Simulation summary

When gaseous SiHMe3 (name: trimethylsilane) is calculated with B2GP-PLYP-D3(BJ)//ωB97X-D3(BJ) (remark: not checked against measurements), the ionisation energy (vertical) is 10.76 eV and the IE_ad is 9.58 eV.

We ran harmonic transition-state theory on rev-vdW-DF2 on dissociation of adsorbed SiClF2 into SiClF* and F* on Si-terminated TaSi2(10-12) (remark: this method missed its lab check on barriers) and found that its log10 of the forward rate coefficient in s⁻¹ at 200 °C is 9.7, its log10 of the forward rate coefficient in s⁻¹ at 300 °C is 10.4 and its log10 of the forward rate coefficient in s⁻¹ at 400 °C is 10.9.

We ran r2SCAN on a Ga atom (bonded to 4 O; 3.94 Å from the defect) at interstitial H (charge -1; as H on metal; nearest metals Ga at 1.8 Å, In at 2.0 Å, Ga at 2.9 Å, In at 2.9 Å and In at 3.0 Å) in amorphous InGaZnO4 (remark: not checked against measurements; a learned potential made the glass; usually not the lowest form at this charge; without the cell's charged background, about 0.2 eV higher per unit of positive charge; with the core hole its sign may differ) and found that its initial-state Ga 1s core-level shift (CLS) from the mean Ga binding energy in the defect-free film is 0.04 eV and its change in the atom's initial-state Ga 1s binding energy on introducing the defect is -0.20 eV.

We ran ωB97M-V//ωB97X-D3(BJ) on the gas-phase dissociation HfCl(OMe) → Hf(OMe) + Cl (remark: not checked against measurements; the spin-orbit correction may lower a closed shell slightly too much) and found that its bond dissociation energy D_0 is 5.24 eV.

We ran r2SCAN+rVV10 on InMe3 adsorbed on bare TiN(111), ending in Ti (coverage 1.08 per nm², reacted: split into InCH3 (on Ti) and 2 × CH3 (on Ti), 2 In-C bonds opened) (remark: may include a change of the slab's magnetic state; the slab's magnetism is unchecked; the slab's magnetism is probably much exaggerated) and found that its ΔEc,nl on adsorption (nonlocal dispersion term) is -0.56 eV.

We ran transition-state theory on RPBE with PBEsol's prefactor on a single Ir adatom at a B step (with a triangular microfacet), with Mn in every second site of its edge, of Ir(111) (remark: the same calculation in r2SCAN+rVV10 missed its lab check on barriers; the adatom is metastable, as it's lower once it enters or rearranges the surface; the added element's arrangement is assumed) and found that its adatom jump rate per path on the terrace at 25 °C is 2.1e+06 s⁻¹, its adatom jump rate per path on the terrace at 100 °C is 3.6e+07 s⁻¹, its adatom jump rate per path on the terrace at 250 °C is 8.7e+08 s⁻¹ and its adatom jump rate per path on the terrace at 400 °C is 5.1e+09 s⁻¹.

When a Zn atom (neighbours O at 1.92, 1.96, 1.97 and 2.08 Å; nearest metal In at 2.89 Å; 2.33 Å from the defect) at interstitial H (charge +1; as a hydroxyl; nearest metals Zn at 2.3 Å, Zn at 2.4 Å, Zn at 2.5 Å, Zn at 2.6 Å and In at 2.7 Å) in amorphous multicomponent oxide with In, Ga and Zn cations in a mole ratio of 1:1:4 is calculated with LAK ΔSCF on r2SCAN geometries (remark: not checked against measurements; a learned potential made the glass; without the cell's charged background, about 0.2 eV higher per unit of positive charge), the Zn 2p core-level binding energy shift relative to the Zn average in the defect-free film is 0.17 eV.

When ZrO2 (polar orthorhombic Pca2₁) doped with Dy on 18.8% of the cation sublattice and charge-balanced by vacancies on 4.69% of O sites (zero stress, single Zr26Dy6O61 SQS, single domain, axis 1 ∥ long axis, axis 3 ∥ P (fluorite reference)) is calculated with r2SCAN+rVV10 (remark: not checked against measurements; the polar phase is strongly distorted; a more distorted form of the stress-free polar phase is lower), the piezoelectric constant e33 is -0.21 C m⁻², the piezoelectric constant e31 is 0.67 C m⁻², the piezoelectric constant e32 is -0.34 C m⁻², the piezoelectric constant e15 is 0.23 C m⁻² and the piezoelectric constant e24 is 0.81 C m⁻².

When the aqueous cleavage of the B-O bond of [B(OH)3-OSiH3]⁻ (a cluster model of borosilicate glass) by HF with H3O⁺ (3 further explicit waters, etchant at 1 mol/L, its parts already together, dissociative path) is calculated with LC-ωPBE-D3(BJ)/SMD//B3LYP-D4 (remark: this method missed its lab check; the change with temperature is unreliable), the base-10 logarithm of the per-bond Eyring rate in s⁻¹ at 80 °C and a pre-associated etchant concentration of 1 mol L⁻¹ is 7.5.

We ran transition-state theory on optB88-vdW//r2SCAN+rVV10 on the reaction MoCl5 → MoCl4* + Cl* at a full inhibitor layer of butylphosphonic acid (bound by BuPO3H2 + OH* → PC4H10O3* + H2O; 3.3 per nm²) on amorphous HfO2 surface with an OH density of 6.7 nm⁻² (lateral cell area 1.19 nm², under 10 Pa of gas) (remark: not checked against measurements; an unconfirmed saddle; one patch of a glass that a learned potential made; with estimated vibrations) and found that its log10 of the surface reaction rate constant relative to the adsorbed state, k in s⁻¹, T = 400 °C is 2.4.

When a zirconium-on-yttrium substitution (Zr_Y) in YAG (Y3Al5O12) (Ia-3d, cubic) is calculated with HSE06 (remark: a charge may not be stable; the carriers may be the host's own; this method missed its lab check), the minimum stable charge state is -1 e.

We ran r2SCAN+rVV10 on one HF molecule on free-standing graphene with a six-atom hole (one ring) whose 6 rim atoms each carry one H (at the transition state for passing through) and found that its highest harmonic wavenumber of the guest with the sheet frozen is 3851 cm-1, its 2nd highest harmonic wavenumber of the guest with the sheet frozen is 480 cm-1, its 3rd highest harmonic normal-mode frequency of the guest with all host atoms frozen is 367 cm-1, its adsorbate harmonic frequency with the sheet frozen (4th highest mode) is 281 cm-1, its adsorbate harmonic frequency with the sheet frozen (5th highest mode) is 241 cm-1 and its imaginary frequency along the reaction coordinate with the sheet fixed is 119 cm-1.